Interstitial carbon (C_{i}) in divanadium nitride (V2N) (P-31m) (a further low-energy position, kick-out configuration with C in place of N and host N off its regular sites, C neighboring 6 V and lying 0.01 Å off the closest ideal N site) was studied in RPBE on rescaled r²SCAN geometries (remark: not checked against measurements; the lowest interstitial has a host atom off its site, which may take a high barrier to reach), where its relative energy (above r2SCAN's most stable site, which has C next to 6 V and 1 N, host N displaced off the lattice sites; without zero-point energy) equals 0.06 eV.